Calculated properties

With HSE06, we obtain for Sc on Si's site in alpha-Si3N4 (P31c) (on the 6c site with 4 N neighbours at a mean 1.74 Å) (remark: less sure for a partly filled d or f shell; the host's gap may be too narrow; not checked against measurements) a transition level (−/+) above Ev of 0.89 eV and a transition level (−/+) below Ec of 5.24 eV.
Calculations on C_i in orthorhombic germanium monoselenide with G0W0@r2SCAN + r2SCAN+rVV10 relaxation energies (remark: a lower state may be missing; not converged with the cell's size; a charge may not be stable; not checked against measurements) yield a donor level (0/+) above Ev of 0.40 eV.
Calculations on As_i in ZnSe (zinc(II) selenide) with r2SCAN with HSE06 band edges (remark: a lower state may be missing; the guest may have taken a host atom's site; a charge may not be stable; an unsure finite-size correction; the host's gap may be too narrow) yield a triple donor level (2+/3+) above Ev of 0.30 eV and a triple donor level (2+/3+) below Ec of 2.12 eV.
Calculations on Ca on Mo's site in 2H-MoS2 (P63/mmc) with r2SCAN+rVV10 with HSE06 band edges yield an acceptor level (−/0) above Ev of 0.28 eV, an acceptor level (−/0) below Ec of 1.20 eV, a double acceptor level (2−/−) above Ev of 0.78 eV and a double acceptor level (2−/−) below Ec of 0.70 eV.